According to RPBE ΔSCF on r2SCAN+rVV10 geometries, a surface Ru atom (bonded to O and 9 Ru, and to Zr of the adsorbate; 1.2 Å below the adsorbate-free surface's top heavy atom) beside intact adsorbed ZrCl4 on (2×2)-O/Ru(0001) (0.25 ML, hcp hollow) (coverage 0.99 per nm²) (remark: its lab check passed, but had no case like this) has a Ru 3d5/2 core-electron binding energy (CEBE) from E_F on a scale anchored to one measured line of 279.74 eV and an E_B(Ru 3d5/2) − E_B(substrate Ru 3d5/2) of -0.25 eV.